Simulation summary

- PbGeS2Se2, nanosheet: DFT (PBEsol) average distance from each atom to its closest neighbor 2.499 angstrom, thickness excluding van der Waals radii 3.145 angstrom, unit-cell edge length a 3.571 angstrom, b lattice parameter 6.510 angstrom, mean bond length between the Pb site and its 6 nearest neighbours 2.756 angstrom
- TaS2 (tantalum disulfide), nanosheet, biaxially strained in plane by +0.8%: DFT (PBEsol) average distance from each atom to its closest neighbor 2.465 angstrom, thickness excluding van der Waals radii 3.096 angstrom, minimum first-shell distance around Ta 2.465 angstrom, maximum first-shell bond length around tantalum 2.465 angstrom
- CdHgSe2 in P3m1, +2.4% uniaxial strain along [1-100], other dimensions held: DFT (PBE) average distance from each atom to its closest neighbor 2.717 angstrom, minimum first-shell distance around Hg 2.728 angstrom, maximum first-shell bond length around mercury 2.736 angstrom
- GeBiSbTe4, sheet, -1% biaxial strain in its plane: DFT (PBE) average distance from each atom to its closest neighbor 2.999 angstrom, thickness excluding van der Waals radii 11.35 angstrom, minimum first-shell distance around Bi 3.052 angstrom, maximum first-shell bond length around bismuth 3.267 angstrom
- PbRuO3Se in Amm2, in the unit cell of PbRuO3S: DFT (PBEsol) average distance from each atom to its closest neighbor 2.051 angstrom, mean bond length between the Se site and its 2 nearest neighbours 2.373 angstrom
- ScTaO4 (scandium tantalate) in I-4m2, in the unit cell of YTaO4: DFT (PBE) average distance from each atom to its closest neighbor 2.056 angstrom, mean bond length between the Sc site and its 4 nearest neighbours 2.144 angstrom
- FeCl2 (ferrous chloride) in R-3m, +1.5% (0001) biaxial strain, out-of-plane dimension fixed: rev-vdW-DF2 average distance from each atom to its closest neighbor 2.462 angstrom, minimum first-shell distance around Fe 2.462 angstrom, maximum first-shell bond length around iron 2.462 angstrom
- ZnSiS3, nanosheet: rev-vdW-DF2 average distance from each atom to its closest neighbor 2.311 angstrom, thickness excluding van der Waals radii 5.968 angstrom, unit-cell edge length a 3.478 angstrom, mean bond length between the Zn site and its 3 nearest neighbours 2.204 angstrom
- KLaTiNbO6 in F-43m, +1.6% uniaxial deformation along [111], cell otherwise fixed: DFT (PBEsol) average distance from each atom to its closest neighbor 2.121 angstrom, minimum first-shell distance around O 1.965 angstrom, maximum first-shell bond length around oxygen 2.005 angstrom
- SnGeO4 in P2/c, +2% (001) biaxial strain, out-of-plane dimension fixed: DFT (PBE) average distance from each atom to its closest neighbor 1.950 angstrom, minimum first-shell distance around Ge 1.915 angstrom, maximum first-shell bond length around germanium 1.987 angstrom
- PbS, sheet, on the lattice of SnS: DFT (PBE) average distance from each atom to its closest neighbor 2.700 angstrom, thickness excluding van der Waals radii 2.860 angstrom, mean bond length between the Pb site and its 3 nearest neighbours 2.875 angstrom
- CuAu-I-type PtMn, +3% uniaxial deformation along [001], cell otherwise fixed: DFT (PBEsol) (remark: doubtful: the run may have ended in a false, metastable or unconverged electronic or spin state) average distance from each atom to its closest neighbor 2.717 angstrom, minimum first-shell distance around Mn 2.717 angstrom, maximum first-shell bond length around manganese 2.742 angstrom